Within hybrid DFT (HSE06), the (101) Al2 O6 Sr3 surface in I4/mmm (7.4 Å thick film) is found to have a γ_surf of 0.94 J m⁻².
the (11-20) Co1 Mo1 Ni1 surface in P3m1 (6.5 Å thick film) was studied in vdW-DF-cx (remark: doubtful: it includes the strain energy of another functional's geometry), where its γ_surf equals 2.66 J m⁻².
the (001) As2 Zr3 surface in Pnma (10.1 Å thick film) was studied in DFT (LDA) (remark: doubtful: it includes the strain energy of another functional's geometry), where its γ_surf equals 2.10 J m⁻².
The (100) surface of HfRuNiSi2 in I-4m2 (5.7 Å film) was studied in hybrid DFT (HSE06) (remark: doubtful: it includes the strain energy of another functional's geometry), where its γ_surf equals 2.53 J m⁻².
the (010) As1 Co1 Ni1 surface in Pnma (3.5 Å thick film) was studied in DFT-PBEsol, where its γ_surf equals 1.71 J m⁻².
the (100) Co2 Y2 Zr1 surface in Immm (3.8 Å thick film) was studied in DFT (r2SCAN), where its γ_surf equals 1.34 J m⁻².
Within HISS, the (110) Ag1 Y4 Zn1 surface in P4/mmm (12.5 Å thick film) (remark: doubtful: it includes the strain energy of another functional's geometry) is found to have a γ_surf of 1.02 J m⁻².
Within HISS+SOC, the (11-20) surface of SrRhO6I in P312 (10.4 Å film) (remark: doubtful: it includes the strain energy of another functional's geometry) is found to have a γ_surf of 1.55 J m⁻².
the (11-20) Ga1 Mg1 surface in P-6m2 (7.9 Å thick film) was studied in r2SCAN+SOC, where its γ_surf equals 0.66 J m⁻².
Within MACE-MPA-0 (machine-learned potential), the (100) Ba1 Mg2 Si2 surface in I4/mmm (6.9 Å thick film) is found to have a γ_surf of 0.85 J m⁻².
Within DFT-PBEsol, the (11-20) Cu1 La1 S2 surface in P3m1 (10.1 Å thick film) is found to have a γ_surf of 0.55 J m⁻².
Within hybrid DFT (HSE06), the (100) Al1 Ca1 Ga1 Zn2 surface in I-4m2 (10.1 Å thick film) (remark: doubtful: it includes the strain energy of another functional's geometry) is found to have a γ_surf of 0.99 J m⁻².
Within HSE12s, the (110) surface of Mg3La4Ge in P4/mmm (11.1 Å film) (remark: doubtful: it includes the strain energy of another functional's geometry) is found to have a γ_surf of 0.81 J m⁻².
Within SG4, the (101) Pd1 Tl2 surface in I4/mcm (8.7 Å thick film) (remark: doubtful: it includes the strain energy of another functional's geometry) is found to have a γ_surf of 0.66 J m⁻².
the (101) Co1 Rh1 Ta4 surface in P4/mcc (7.8 Å thick film) was studied in optPBE-vdW (remark: doubtful: it includes the strain energy of another functional's geometry), where its γ_surf equals 2.67 J m⁻².
the (010) Co1 Cu3 surface in C2/m (6.1 Å thick film) was studied in DFT-PBEsol, where its γ_surf equals 2.13 J m⁻².